First-principles data

Q: What does LDA give for lanthanum- and scandium-doped Pca2_1 Hf<sub>0.5</sub>Zr<sub>0.5</sub>O<sub>2</sub> with the two dopants on 3.12% and 3.12% of the cation sites respectively and 1.56% of the O sites vacant for charge compensation (fully relaxed, single Hf<sub>15</sub>Zr<sub>15</sub>LaScO<sub>63</sub> SQS)?
A: The mean static permittivity (at fixed strain) is 23.3, the static permittivity along the long axis a (at fixed strain) is 20.6, the static permittivity along b (at fixed strain) is 24.6 and the static permittivity along the polar axis c (at fixed strain) is 24.6.